Computed values

With r²SCANh, we obtain for trigonal ordered AgIn0.5Al0.5O2 [P-3m1] a mean atomic volume of 12.7 Å^3/atom.
Calculations on triclinic Bi3Cu4ScW8O32 [P-1] with DFT-HSE06 yield a mean atomic volume of 13.1 Å^3/atom.